Calculated properties

CuAl2-type Ni2B(101) covered by Cu(001) was studied in r2SCAN+rVV10, where its separation work equals 3.89 J m-2, its work of adhesion (capped at twice the metal surface energy) equals 3.89 J m-2, its contact angle θ equals 23 ° and its interlayer distance at the interface equals 1.70 Å.
Immm K2PtS2(011) on P4mm BaTiO3(100) was studied in r2SCAN+rVV10, where its ideal work of separation (W_sep) equals 0.55 J m-2, its minimum atom–atom distance between film and substrate equals 2.73 Å and its interface dipole potential equals -1.36 eV.
Within r2SCAN+rVV10, RuSi(100) covered by Mo5Si3(100) is found to have a minimum atom–atom distance between film and substrate of 2.42 Å and an interface dipole potential of -0.46 eV.
CaCO3(10-14) covered by Si2N2O(110) was studied in r2SCAN+rVV10, where its ideal work of separation (W_sep) equals 1.54 J m-2, its minimum atom–atom distance between film and substrate equals 1.72 Å and its interface dipole potential equals 1.68 eV.
Within r2SCAN+rVV10, SrRuO3(100) covered by Pd3B(001) is found to have an ideal work of separation (W_sep) of 2.07 J m-2, a minimum atom–atom distance between film and substrate of 1.35 Å and a work function of Pd3B minus that of SrRuO3 of 0.04 eV.
AlN(10-10)/CuGaO2(11-20) was studied in r2SCAN+rVV10 with HSE06 band edges, where its valence band offset ΔEv (positive if lower in CuGaO2) equals -0.32 eV and its conduction band offset ΔEc (positive if lower in CuGaO2) equals 2.89 eV.
rutile-type SnO2(101) covered by RuAl(110) was studied in r2SCAN+rVV10, where its interlayer distance at the interface equals 0.97 Å.
Within HSE06, I-42d ZnSiAs2(110) on I-42d CuAlSe2(110) (remark: not checked against measurements) is found to have a valence band offset ΔEv (positive if lower in CuAlSe2) of 0.54 eV and a conduction band offset ΔEc (positive if lower in CuAlSe2) of -0.07 eV.
1L-PdS2 in contact with RuAl(110) was studied in r2SCAN+rVV10 (remark: the sheet didn't stay whole), where its work of separation without relaxation equals 2.720 J m-2, its equilibrium interlayer distance deq equals 2.039 Å, its work function Φ of the contact equals 4.827 eV and its change in vacuum level upon adsorption of the 2D material equals 0.564 eV.
Within r2SCAN, an AuSn contact on ZnO(000-1) is found to have an interface energy per unit area of 0.93 J m-2.
1L-WS2 in contact with In(101) was studied in r2SCAN+rVV10 with HSE06 band edges (remark: this method failed a lab check: a barrier's change between two contacts, against spectra), where its n-type Schottky barrier equals 0.306 eV and its p-type Schottky barrier equals 1.76 eV.
Within r2SCAN+rVV10, SiC(10−10) (4H type) covered by Al(001) (remark: this method failed its lab check) is found to have a separation work of 2.90 J m-2, a work of adhesion (capped at twice the metal surface energy) of 2.39 J m-2 and a contact angle θ of 0 °. Measurements on Al on SiC find a work of adhesion of 1.45 J/m² (1373 K, liquid metal).